First-principles data

amorphous InGaZnO4 of low density (4.75 g/cm³), O atom (bonded to 1 Ga and 3 Zn at 1.90 to 2.07 Å), defect-free, quenched sample 6 by HSE06 on r2SCAN geometries (remark: such values missed their lab check; a learned potential made the glass) => ¹⁷O quadrupole coupling C_Q (eQV_zz/h) -3.31 MHz
amorphous 3:1:2 indium-gallium-zinc oxide, O atom (bonded to 2 In and 2 Zn; 3.44 Å from the defect) at interstitial H (charge -1; as a hydroxyl; nearest metals Zn at 2.3 Å, Ga at 2.4 Å, Zn at 2.7 Å, In at 2.8 Å and Ga at 2.8 Å) by LAK on r2SCAN geometries (remark: such values missed their lab check; a learned potential made the glass; it may ionize in a larger cell; metals trap two of the electrons, and in HSE06 such forms are almost never as stable as charge +1; includes a lasting rearrangement of the glass) => ¹⁷O quadrupole coupling C_Q (eQV_zz/h) -2.08 MHz
amorphous oxide of In and Zn in the atomic ratio 1:1, O atom (bonded to 3 In and 1 Zn; 2.50 Å from the defect) at an O vacancy (charge +2; the missing O was bonded to 3 In; nearest metals In at 1.9 Å, In at 2.1 Å, In at 2.6 Å, Zn at 2.9 Å and Zn at 3.3 Å) by HSE06 on r2SCAN geometries (remark: such values missed their lab check; a learned potential made the glass; the sign means little, as η is near 1) => ¹⁷O quadrupole coupling C_Q (eQV_zz/h) -3.18 MHz
amorphous 2:1:2 indium-gallium-zinc oxide, O atom (bonded to 2 In and 1 Ga; 2.69 Å from the defect) at interstitial H (charge -1; as H on metal; nearest metals Ga at 1.6 Å, Ga at 2.1 Å, Zn at 2.9 Å, Ga at 3.2 Å and Ga at 3.2 Å) by HSE06 on r2SCAN geometries (remark: such values missed their lab check; a learned potential made the glass; usually not the lowest form at this charge) => ¹⁷O quadrupole coupling C_Q (eQV_zz/h) 5.87 MHz